First-principles data

[vdW-DF-cx] Mg2Zn3S4Se [Cm], neutral S vacancy (site 3 of 4), 30-atom cell, from the pure elements (remark: doubtful: it includes the strain energy of another functional's geometry): formation energy E_f = 4.06 eV
[GAM] Cu2HgI4 [P-42m], neutral H interstitial, relative to the pure elements, supercell of 28 atoms (remark: doubtful: it includes the strain energy of another functional's geometry): formation energy E_f = 1.50 eV
[r²SCAN] NaRuBi2O6 [R3], neutral Na interstitial, 30-atom cell, from the pure elements: formation energy E_f = -0.53 eV
[MACE-MPA-0 (machine-learned potential)] Mo5RuIrAl [Pmm2], neutral Ru-on-Ir antisite defect, relative to the pure elements, supercell of 32 atoms: formation energy E_f = 0.49 eV
[vdW-DF3-opt1] Ba3Sc2BiO9 [P-3m1], neutral C interstitial, relative to the pure elements, supercell of 30 atoms (remark: doubtful: it includes the strain energy of another functional's geometry): formation energy E_f = -1.87 eV
[HSE06] Sr3InO [Pm-3m], neutral O monovacancy, relative to the pure elements, supercell of 40 atoms (remark: doubtful: it includes the strain energy of another functional's geometry): formation energy E_f = 5.88 eV
[r²SCAN] Ni3Cu4 [I4/mmm], neutral Cu monovacancy (site 2 of 2), 35-atom supercell, Ni-rich conditions: formation energy E_f = 1.45 eV
[r²SCAN] ZrRh3Ge2 [P63/mmc], neutral Rh monovacancy (11-fold site), relative to the pure elements, supercell of 36 atoms: formation energy E_f = 2.29 eV